First-principles data

| formula | symmetry | method | remark | formation energy referenced to the Fm3̄m phases of CdO and ZnO [meV/atom] |
|---|---|---|---|---|
| cubic ordered Zn₀.₂₅Cd₀.₇₅O | Pm3̄m | PBE | doubtful: the cell and its end members may not have kept one structure | 67.43 |